Calculated properties

Compound  Case  Functional  Remark  Result
indium zinc oxide (amorphous, 2 In per 1 Zn)  O atom (bonded to 4 In at 2.07 to 2.29 Å), non-defective cell, melt-quench realization 3  r2SCAN with semicore states  such values missed their lab check; a learned potential made the glass  C_Q(¹⁷O) -2.44 MHz
amorphous InGaZnO_x (In/Ga/Zn molar ratio 2/1/3)  O atom (bonded to 1 In and 4 Zn; 3.39 Å from the defect) at interstitial H (charge -1; as a hydroxyl; nearest metals Zn at 2.3 Å, Zn at 2.3 Å, Zn at 2.5 Å, Zn at 2.6 Å and Zn at 2.8 Å)  HSE06 on r2SCAN geometries  such values missed their lab check; a learned potential made the glass; metals trap two of the electrons, and in HSE06 such forms are almost never as stable as charge +1; includes a lasting rearrangement of the glass  C_Q(¹⁷O) 3.45 MHz
indium zinc oxide (amorphous, 1 In per 2 Zn)  O atom (bonded to 1 In and 3 Zn; 3.76 Å from the defect) at an O vacancy holding one H (charge -1; as H on metal; the missing O was bonded to 2 In and 2 Zn; nearest metals Zn at 1.9 Å, In at 1.9 Å, Zn at 2.4 Å, In at 2.6 Å and Zn at 3.0 Å)  HSE06 on r2SCAN geometries  such values missed their lab check; a learned potential made the glass; it may ionize in a larger cell; metals trap two of the electrons, and in HSE06 such forms are almost never as stable as charge +1  C_Q(¹⁷O) -0.88 MHz
amorphous InGaZnO_x (In/Ga/Zn molar ratio 5/1/3)  O atom (bonded to 3 In and 1 Zn at 2.08 to 2.29 Å), non-defective cell, melt-quench realization 5  LAK on r2SCAN geometries  such values missed their lab check; a learned potential made the glass  C_Q(¹⁷O) 3.24 MHz
indium zinc oxide (amorphous, 5 In per 1 Zn)  O atom (bonded to 4 In at 2.18 to 2.28 Å) (the higher in coupling of 2 such), non-defective cell, melt-quench realization 6  r2SCAN with semicore states  such values missed their lab check; a learned potential made the glass  C_Q(¹⁷O) 1.86 MHz
amorphous In-Zn oxide (In:Zn = 1:5)  O atom (bonded to 2 In and 2 Zn; 3.29 Å from the defect) at an O vacancy (charge 0; the missing O was bonded to 4 Zn; nearest metals Zn at 1.6 Å, Zn at 1.7 Å, Zn at 1.8 Å, Zn at 2.0 Å and Zn at 3.4 Å)  LAK on r2SCAN geometries  such values missed their lab check; a learned potential made the glass  C_Q(¹⁷O) 2.72 MHz
amorphous InGaZnO_x (In/Ga/Zn molar ratio 4/1/1)  O atom (bonded to 2 In and 1 Ga at 1.89 to 2.24 Å), non-defective cell, melt-quench realization 5  LAK on r2SCAN geometries  such values missed their lab check; a learned potential made the glass  C_Q(¹⁷O) 4.43 MHz
amorphous InGaZnO_x (In/Ga/Zn molar ratio 5/1/6)  O atom (bonded to 1 In, 1 Ga and 2 Zn; 3.38 Å from the defect) at interstitial H (charge -1; as a hydroxyl; nearest metals Zn at 2.3 Å, Zn at 2.4 Å, Zn at 2.5 Å, In at 2.9 Å and Zn at 2.9 Å)  r2SCAN  such values missed their lab check; a learned potential made the glass; it may ionize in a larger cell; metals trap two of the electrons, and in HSE06 such forms are almost never as stable as charge +1; includes a lasting rearrangement of the glass  C_Q(¹⁷O) -4.25 MHz; quadrupolar asymmetry parameter η_Q 0.75
melt-quenched amorphous InGaZnO4 (quench rate 3 K/ps)  O atom (bonded to 3 In and 1 Ga; 3.32 Å from the defect) at interstitial H (charge +1; as a hydroxyl; nearest metals Zn at 2.3 Å, Zn at 2.4 Å, Zn at 2.5 Å, Ga at 2.6 Å and In at 2.9 Å)  LAK on r2SCAN geometries  such values missed their lab check; a learned potential made the glass; includes a lasting rearrangement of the glass  C_Q(¹⁷O) -2.51 MHz
amorphous In-Ga oxide (In:Ga = 3:1)  O atom (bonded to 2 In and 1 Ga; 3.03 Å from the defect) at an O vacancy (charge 0; the missing O was bonded to 3 In; nearest metals In at 1.6 Å, In at 2.2 Å, In at 2.6 Å, In at 2.8 Å and Ga at 3.0 Å)  HSE06 on r2SCAN geometries  such values missed their lab check; a learned potential made the glass  C_Q(¹⁷O) 5.00 MHz
gallium zinc oxide (amorphous, 1 Ga per 1 Zn)  O atom (bonded to 1 Ga and 2 Zn; 3.96 Å from the defect) at an O vacancy holding one H (charge +1; as H on metal; the missing O was bonded to 3 Ga; nearest metals Ga at 1.9 Å, Ga at 2.4 Å, Ga at 2.8 Å, Zn at 2.9 Å and Zn at 3.4 Å)  LAK on r2SCAN geometries  such values missed their lab check; a learned potential made the glass  C_Q(¹⁷O) 4.69 MHz
In2O3 in the amorphous phase  O atom (bonded to 3 In at 2.12 to 2.17 Å), non-defective cell, melt-quench realization 6  LAK on r2SCAN geometries  such values missed their lab check; a learned potential made the glass  C_Q(¹⁷O) 4.65 MHz
amorphous In-Ga oxide (In:Ga = 1:5)  O atom (bonded to 3 Ga; 2.59 Å from the defect) at an O vacancy holding one H (charge -1; as H on metal; the missing O was bonded to 1 In and 2 Ga; nearest metals Ga at 1.7 Å, In at 1.9 Å, Ga at 2.1 Å, Ga at 3.1 Å and Ga at 3.6 Å)  HSE06 on r2SCAN geometries  such values missed their lab check; a learned potential made the glass; metals trap two of the electrons, and in HSE06 such forms are almost never as stable as charge +1  C_Q(¹⁷O) 5.33 MHz
amorphous Ga-Zn oxide (Ga:Zn = 2:1)  O atom (bonded to 2 Ga and 1 Zn; 2.90 Å from the defect) at interstitial H (charge +1; as a hydroxyl; nearest metals Ga at 2.3 Å, Ga at 2.4 Å, Ga at 2.6 Å, Ga at 3.3 Å and Ga at 3.3 Å)  HSE06 on r2SCAN geometries  such values missed their lab check; a learned potential made the glass  C_Q(¹⁷O) 6.16 MHz
amorphous In-Ga-Zn oxide (In:Ga:Zn = 2:1:1)  O atom (bonded to 4 In; 2.60 Å from the defect) at interstitial H (charge +1; as a hydroxyl; nearest metals In at 2.5 Å, In at 2.5 Å, Ga at 2.5 Å, Ga at 2.5 Å and In at 2.9 Å)  r2SCAN  such values missed their lab check; a learned potential made the glass  C_Q(¹⁷O) 3.19 MHz; quadrupolar asymmetry parameter η_Q 0.76
amorphous In-Ga-Zn oxide (In:Ga:Zn = 2:3:1)  O atom (bonded to 1 Ga and 2 Zn at 1.83 to 1.93 Å), defect-free, quenched sample 4  LAK on r2SCAN geometries  such values missed their lab check; a learned potential made the glass  C_Q(¹⁷O) 4.90 MHz
amorphous Ga-Zn oxide (Ga:Zn = 1:2)  O atom (bonded to 1 Ga and 3 Zn at 1.87 to 2.21 Å), defect-free, quenched sample 3  r2SCAN with semicore states  such values missed their lab check; a learned potential made the glass  C_Q(¹⁷O) 5.66 MHz
amorphous InGaZnO_x (In/Ga/Zn molar ratio 1/1/4)  O atom (bonded to 2 Ga and 1 Zn; 3.00 Å from the defect) at interstitial H (charge -1; as a hydroxyl; nearest metals Zn at 2.3 Å, Zn at 2.5 Å, Zn at 2.5 Å, Zn at 2.6 Å and Zn at 2.9 Å)  LAK on r2SCAN geometries  such values missed their lab check; a learned potential made the glass; metals trap two of the electrons, and in HSE06 such forms are almost never as stable as charge +1; includes a lasting rearrangement of the glass  C_Q(¹⁷O) 4.62 MHz
amorphous InGaZnO_x (In/Ga/Zn molar ratio 1/4/1)  O atom (bonded to 1 In and 2 Ga; 2.94 Å from the defect) at interstitial H (charge -1; as a hydroxyl; nearest metals Ga at 2.4 Å, Ga at 2.7 Å, In at 2.8 Å, In at 3.0 Å and Ga at 3.1 Å)  HSE06 on r2SCAN geometries  such values missed their lab check; a learned potential made the glass; metals trap two of the electrons, and in HSE06 such forms are almost never as stable as charge +1  C_Q(¹⁷O) -4.60 MHz
amorphous In-Ga-Zn oxide (In:Ga:Zn = 1:3:2)  O atom (bonded to 2 Ga and 1 Zn; 3.46 Å from the defect) at interstitial H (charge +1; as a hydroxyl; nearest metals Ga at 2.5 Å, Ga at 2.5 Å, Ga at 3.3 Å, Zn at 3.4 Å and Ga at 3.5 Å)  LAK on r2SCAN geometries  such values missed their lab check; a learned potential made the glass  C_Q(¹⁷O) 5.32 MHz
amorphous In-Ga-Zn oxide (In:Ga:Zn = 1:1:2)  O atom (neighbours Ga at 1.82 Å (which has 4 O), Ga at 1.91 Å (4 O), Zn at 1.99 Å (4 O); 3.55 Å from the defect) at interstitial H (charge -1; as H on metal; nearest metals Ga at 1.7 Å, In at 1.9 Å, Zn at 2.8 Å, Zn at 2.9 Å and Zn at 3.2 Å)  LAK on r2SCAN geometries  such values missed their lab check; a learned potential made the glass; usually not the lowest form at this charge  C_Q(¹⁷O) 4.36 MHz; quadrupolar asymmetry parameter η_Q 0.54
amorphous In-Ga oxide (In:Ga = 2:1)  O atom (bonded to 3 In and 1 Ga; 3.12 Å from the defect) at an O vacancy holding one H (charge -1; as H on metal; the missing O was bonded to 2 In and 1 Ga; nearest metals Ga at 1.9 Å, In at 2.1 Å, In at 2.3 Å, In at 3.2 Å and Ga at 3.3 Å)  LAK on r2SCAN geometries  such values missed their lab check; a learned potential made the glass; metals trap two of the electrons, and in HSE06 such forms are almost never as stable as charge +1; the sign means little, as η is near 1  C_Q(¹⁷O) 1.79 MHz
amorphous InGaZnO_x (In/Ga/Zn molar ratio 3/1/1)  O atom (bonded to 2 In, 1 Ga and 1 Zn at 2.00 to 2.29 Å), non-defective cell, melt-quench realization 8  LAK on r2SCAN geometries  such values missed their lab check; a learned potential made the glass  C_Q(¹⁷O) 2.36 MHz
amorphous In-Zn oxide (In:Zn = 1:3)  O atom (bonded to 2 In and 2 Zn; 3.06 Å from the defect) at interstitial H (charge -1; as H on metal; nearest metals Zn at 1.6 Å, Zn at 1.7 Å, Zn at 2.7 Å, In at 2.9 Å and Zn at 3.2 Å)  HSE06 on r2SCAN geometries  such values missed their lab check; a learned potential made the glass; usually not the lowest form at this charge; includes a lasting rearrangement of the glass  C_Q(¹⁷O) 1.40 MHz